Calculated properties

1. bond scission of adsorbed BH₂ that gives BH* and H* on molybdenum (321): harmonic transition-state theory on r2SCAN+rVV10//rev-vdW-DF2 (remark: the same calculation in rev-vdW-DF2 missed its lab check on barriers) log10(k_1/s⁻¹), forward step, T = 200 °C 10.2, log10(k_1/s⁻¹), forward step, T = 300 °C 10.8, log10(k_1/s⁻¹), forward step, T = 400 °C 11.1, log10 of the reverse rate coefficient in s⁻¹ per surface site at 300 °C, for unit coverages of the reacting species 8.6
2. bond scission of adsorbed CF₃CHO that gives CF₃CO* and H* on ruthenium (0001): harmonic transition-state theory on optB88-vdW//rev-vdW-DF2 (remark: the same calculation in rev-vdW-DF2 missed its lab check on barriers) log10(k_1/s⁻¹), forward step, T = 200 °C 11.3, log10(k_1/s⁻¹), forward step, T = 300 °C 11.7, log10(k_1/s⁻¹), forward step, T = 400 °C 12.0, log10 of the reverse rate coefficient in s⁻¹ per surface site at 300 °C, for unit coverages of the reacting species 7.7, log₁₀ of the surface reaction probability per collision from the gas phase at 300 °C 0.0
3. bond scission of adsorbed CH₃CHCH that gives CH₃CCH* and H* on rhodium (111): harmonic transition-state theory on RPBE//rev-vdW-DF2 log10(k_1/s⁻¹), forward step, T = 200 °C 10.5, log10(k_1/s⁻¹), forward step, T = 300 °C 10.9, log10(k_1/s⁻¹), forward step, T = 400 °C 11.2, log10 of the reverse rate coefficient in s⁻¹ per surface site at 300 °C, for unit coverages of the reacting species 6.8
4. the reaction SiH3SiH2SiH2* → SiH2SiH2* + SiH3* on Si-terminated PtSi(011) (axes b < a < c): harmonic transition-state theory on optB88-vdW//rev-vdW-DF2 (remark: the same calculation in rev-vdW-DF2 missed its lab check on barriers) log10(k_1/s⁻¹), forward step, T = 200 °C 6.0, log10(k_1/s⁻¹), forward step, T = 300 °C 7.1, log10(k_1/s⁻¹), forward step, T = 400 °C 7.8, log10 of the reverse rate coefficient in s⁻¹ per surface site at 300 °C, for unit coverages of the reacting species -3.7
5. Ti(NH)I* → TiNI* + H* on N/Ti-terminated TiN(100): harmonic transition-state theory on r2SCAN+rVV10//rev-vdW-DF2 (remark: the same calculation in rev-vdW-DF2 missed its lab check on barriers; the barrier may be too low, as DFT didn't follow the whole path) log10(k_1/s⁻¹), forward step, T = 200 °C 3.2, log10(k_1/s⁻¹), forward step, T = 300 °C 4.8, log10(k_1/s⁻¹), forward step, T = 400 °C 5.9, log10 of the reverse rate coefficient in s⁻¹ per surface site at 300 °C, for unit coverages of the reacting species 10.8
6. reaction Ti(CH3CH(CH3)O)4* → Ti(CH3CH(CH3)O)3(CH3C(CH3)O)* + H* on Si-terminated C49-TiSi2(021) (axes a < c < b): harmonic transition-state theory on RPBE//rev-vdW-DF2 (remark: the reactant is unbound in this method, so this means little) log10(k_1/s⁻¹), forward step, T = 200 °C -1.8, log10(k_1/s⁻¹), forward step, T = 300 °C 0.8, log10(k_1/s⁻¹), forward step, T = 400 °C 2.6
7. reaction Rh(acac)* → Rh* + acac* on Al/Rh-terminated RhAl(110), acac: acetylacetonate: harmonic transition-state theory on optB88-vdW//rev-vdW-DF2 (remark: the same calculation in rev-vdW-DF2 missed its lab check on barriers; an earlier saddle may be higher) log10(k_1/s⁻¹), forward step, T = 200 °C 2.6, log10(k_1/s⁻¹), forward step, T = 300 °C 4.6, log10(k_1/s⁻¹), forward step, T = 400 °C 5.9, log10 of the reverse rate coefficient in s⁻¹ per surface site at 300 °C, for unit coverages of the reacting species 7.9
8. the reaction NH2* + O* → NH* + OH* on Co(0001): harmonic transition-state theory on rev-vdW-DF2 (remark: this method missed its lab check on barriers) log10 k_fwd (s⁻¹ per site, unit coverages) at 200 °C 5.6, log10 k_fwd (s⁻¹ per site, unit coverages) at 300 °C 6.8, log10 k_fwd (s⁻¹ per site, unit coverages) at 400 °C 7.7, log10 of the reverse rate coefficient in s⁻¹ per surface site at 300 °C, for unit coverages of the reacting species 5.3